First-principles data

[rev-vdW-DF2] splitting of surface-bound PH2 into surface-bound PH and one hydrogen adatom on the molybdenum/silicon-terminated (110) face of tetragonal MoSi2 (remark: this method missed its lab check; the saddle is mainly another motion than the bond's breaking): ETS − EIS, with the adsorbed reactant as initial state = 0.61 eV
[r²SCAN+rVV10] pristine Co(0001) surface, reaction AlMe2(OiPr) → AlMe(OiPr)* + Me* (dissociative adsorption), 0.84 nm² cell: zero-point vibrational energy (ZPVE) correction to the adsorption energy of the reactant before it reacts = -0.01 eV, ZPE contribution to the overall reaction energy, from the separated reactants to the product = -0.03 eV
[r²SCAN-D4//ωB97X-D3(BJ)] protolytic elimination of HBr from SiBr4 + H2O2 to form SiBr3OOH in the gas phase: heat of reaction ΔH at 298 K = -15.9 kJ mol⁻¹
[BEEF-vdW on rescaled rev-vdW-DF2 geometries] outward diffusion of N at the Al-terminated γ-TiAl(110) surface, indices of the four-atom cell, 1.5 N atoms/nm², from its most stable site 2.15 to 5 Å deep to that up to 2.15 Å deep (remark: not checked against measurements): overall energy barrier without zero-point correction = 2.14 eV
[optB88-vdW//rev-vdW-DF2] Ir(cod)Cp adsorbed on Ir(111) precovered with 1.2 (Cp) per nm², 1.61 nm² cell, cod: 1,5-cyclooctadiene (remark: the same calculation in rev-vdW-DF2 missed its lab check on clean surfaces; it binds differently on the clean surface): ΔΔE_ads vs. clean surface (positive = weaker binding) = 0.03 eV
[r²SCAN-D4//ωB97X-D3(BJ)] gas-phase dissociation SeCl(OtBu) → Se(OtBu) + Cl (remark: not checked against measurements): bond cleavage energy at 0 K = 2.68 eV
[RPBE on rescaled rev-vdW-DF2 geometries] Nb in place of one Si atom 2.6 Å below the Si-terminated MnP-type RhSi(011) surface, axes b < a < c (remark: the same calculation in rev-vdW-DF2 missed its lab check on pure metals; reference state: a whole plane shifted sideways, so it may depend on the slab's size): segregation energy relative to the equivalent site 4.2 Å below the surface (negative if this site is favored) = -0.78 eV
[HSE06 on r²SCAN geometries] amorphous In-Ga oxide (In:Ga = 3:1), O atom (bonded to 1 In and 2 Ga at 1.82 to 2.14 Å), defect-free, quenched sample 5 (remark: such values missed their lab check; a learned potential made the glass): ¹⁷O quadrupole coupling C_Q (eQV_zz/h) = 5.89 MHz
[B3LYP-D4/C-PCM with no outer waters] [Cr(C2H7O7P2)(H2O)5]²⁺(aq), octahedral, quartet, ligand bound by 1 phosphoryl O, protonated at alcohol O and phosphoryl O ×3; ligand, in any protonation state: 1-hydroxyethane-1,1-diphosphonate: r(Cr–O_phosphoryl) = 1.900 angstrom, shortest Cr–OH2 bond length = 1.982 angstrom, longest Cr–OH2 bond length = 2.029 angstrom
[r²SCAN+rVV10] a free-standing (101) film of 6 cation layers cut from rutile (P42/mnm) GeO2, 2×1 cell, with 1 × (3 O replaced by 2 N) on each face per 46 Å² cell (remark: the same calculation in HSE06 missed its lab check; the k-mesh can miss a band edge): ionisation potential from the bulk valence band maximum averaged over the two faces = 8.23 eV
[r²SCAN+rVV10] amorphous AlF3, ligand transfer F* + Sn(acac)2 → acac* + SnF(acac), which hands acac to a top Al atom (originally bonded to 5 F), 1.39 nm² cell (remark: one site of one small amorphous model): ΔZPE_ads (before reaction) = 0.01 eV, difference in zero-point vibrational energy between the separated products and the separated reactants = -0.01 eV
[r²SCAN ΔSCF on r²SCAN+rVV10 geometries] H-covered Ru(0001) (θ = 1 ML, fcc sites), C atom (in C12H33HfN4, which has no bond to the surface; bonded to 3 H and N; C-N 1.45 Å; one of 3 alike) of reacted Hf(NEtMe)4 (turned into C12H33HfN4 (with H from the slab, with no bond to the surface)), coverage 0.63 per nm² (remark: not checked against measurements; other products may be lower; the hole is probably overscreened in this small cell; a charge-transfer final state, so the main line may lie higher): core-level C 1s binding-energy shift (relative to C bonded to 3 H and N in gaseous Hf(NEtMe)4, a mean over 4 such atoms, after adding the adsorbate-free surface's work function) = 1.36 eV, final-state (screening) part of the C 1s shift (relative to C bonded to 3 H and N in gaseous Hf(NEtMe)4, a mean over 4 such atoms, after adding the adsorbate-free surface's work function) = -0.65 eV
[HSE06 ΔSCF on r²SCAN+rVV10 geometries] bare monoclinic-phase HfO2 (-111) substrate, Cl atom (bonded to 2 Hf of the surface) of the adsorbed product of the step ZrCl4 → ZrCl3* + Cl*, coverage 0.76 per nm² (remark: its lab check passed, but had no case like this; the product may have lower forms): binding energy Eb of the chlorine 2p3/2 level with respect to the vacuum level of the surface without adsorbates (calibrated to one measured line) = 203.41 eV
[DFT (r2SCAN)] SiC (silicon carbide) in No. 216, Al_i at the Si core of the Lomer edge dislocation, Burgers vector 1/2⟨110⟩, line along ⟨110⟩, glide plane (001), core structure: 5/7 ring, one defect per 12.3 Å of line (remark: the crystal between the cell's cores is strongly sheared): nearest-neighbour distance of Al in the bulk, charge state +3 = 1.89 angstrom, Löwdin charge of Al in the bulk, charge state +3 = 0.89 e
[hybrid DFT (HSE06)] HfSiO4 in I41/amd, F on O's site, net spin 0 μB at charge +1 and 1 μB at charge 0 (remark: one charge is never the lowest (negative U); one vibration describes it poorly; from an extrapolated curve; such values missed their lab check): Huang-Rhys parameter for charge state 0, from the relaxed geometry of charge state +1 = 56
[RPBE] Ir at a Σ = 19 (116)[1-10] symmetric tilt GB in body-centred cubic Mo, one solute atom per 0.61 nm² (remark: only its sign in r2SCAN was checked against measurements): effect of solute on work of separation, per solute atom, Rice-Wang (positive = cohesion-enhancing, negative = embrittling), without solute rearrangement to other surface sites = 0.31 eV